Calculated properties

| Crystal | Symmetry | Case | Functional | Polaron stabilization energy [eV] | Level position above the VBM [eV] | Energy cost of the lattice distortion [eV] | Hopping barrier [eV] |
|---|---|---|---|---|---|---|---|
| ordered SrZr0.75Ti0.25O3 | P-1 | self-trapped hole (STH) | r²SCAN | 0.68 | 1.81 | 1.13 | 0.28 |